Calculated properties

monoclinic indium gallium zinc oxide (InGaZnO4) [No. 10], N_{O}-Sn_{Ga}, Ga and Zn ordered in rows, charge +1, spin 1/2, on the O site with 2 Ga and 2 Zn at a mean 2.03 Å, about C1 symmetry, nucleus: In with 6 O at 2.13 to 2.25 Å, 3.31 Å from the atom with the most spin by HSE06 (remark: the isotropic part lacks core polarization) → ¹¹⁵In HFC tensor principal value closest to zero -19.6 MHz, principal ¹¹⁵In hyperfine coupling constant of intermediate magnitude -19.7 MHz, ¹¹⁵In hyperfine A-tensor eigenvalue with the largest absolute value -20.5 MHz
bixbyite In2O3 [No. 206], Ga_{In}-v_{In}, charge 0, spin 1/2, on the In site with 6 O at a mean 2.19 Å and the In site with 6 O at a mean 2.19 Å, about C1 symmetry, nucleus: In with 6 O at 2.13 to 2.44 Å, 3.28 Å from the atom with the most spin by HSE06 (remark: the isotropic part lacks core polarization) → ¹¹⁵In HFC tensor principal value closest to zero -30.9 MHz, principal ¹¹⁵In hyperfine coupling constant of intermediate magnitude -32.8 MHz, ¹¹⁵In hyperfine A-tensor eigenvalue with the largest absolute value -33.4 MHz
zincblende InP, v_{In} defect, charge -2, spin 1/2, about C3v symmetry, nucleus: In with 4 P at 2.56 Å, 4.79 Å from the atom with the most spin, mean of 3 alike by HSE06 (remark: the isotropic part lacks core polarization) → ¹¹⁵In HFC tensor principal value closest to zero -12.7 MHz, principal ¹¹⁵In hyperfine coupling constant of intermediate magnitude -12.9 MHz, ¹¹⁵In hyperfine A-tensor eigenvalue with the largest absolute value -13.9 MHz